DFT results

the transition state of the gas-phase ligand metathesis of GeH(CH3)3 with Al(CH3)3 yielding Ge(CH3)4 and AlH(CH3)2 (along the singlet reaction coordinate) was studied in ωB97X-D3(BJ), where its breaking Ge–H bond length equals 1.83 Å, its Mayer bond order (MBO) of the Ge–H bond being broken equals 0.37, its breaking Al–C bond length equals 2.06 Å, its Mayer bond order (MBO) of the Al–C bond being broken equals 0.70, its Ge-C distance (forming bond) equals 2.47 Å and its Ge–C Mayer bond order (forming bond) equals 0.39.